* Ru3Cu2 in R-3m: SevenNet-l3i5 (machine-learned potential) enthalpy of formation 0.30 eV atom⁻¹